Simulation summary

Formula; Space group; Case; Functional; Remark; Result
NaLiBe₂As₂; P3̄m1, trigonal; (112̄0) surface plane, 7.6 Å film; TASK; -; ionization potential 4.46 eV
Sr3Sn4Sb; I4/mcm; neutral Sr vacancy (11-fold site), 32-atom cell, from the pure elements; PET-OMat-S (machine-learned potential); -; defect formation enthalpy ΔH_f 2.79 eV
Ta₈Sn; I4/mmm, tetragonal; -; PET-MAD-S 1.6 (machine-learned potential); -; mean atomic volume 18.4 Å³ per atom
Hf₂MnFeIr₂Al₂; P4̄m2, tetragonal; Zn_Mn center, 1 in 4; GAM; doubtful: it includes the strain energy of another functional's geometry; substitution energy 0.04 eV